DFT results

Pr3P2 [C2/m]; r²SCAN+D4; average volume per atom: 30.4 Å³ per atom
Cs2MnF4 [I4/mmm], start: HSE06; spin-polarised G0W0@HSE06; height of the lowest empty d state above the conduction band bottom from one-shot GW on top of HSE06: 1.88 eV